DFT results

Crystal & Functional & Shortest adsorbate-to-substrate Al–Co bond distance [Å] & Nearest-neighbor distance from adsorbate Al to surface Al [Å] & Shortest adsorbate-to-substrate Cl–Al bond distance [Å] & Shortest adsorbate-to-substrate H–Co bond distance [Å] & Maximum Al-Cl bond length within the adsorbate [Å] & Al–H bond length in the adsorbate [Å] \\
\hline
AlHCl$_{2}$/CoAl(110) with mixed Al/Co termination & rev-vdW-DF2 & 2.43 & 2.77 & 2.74 & 1.53 & 2.21 & 1.98 \\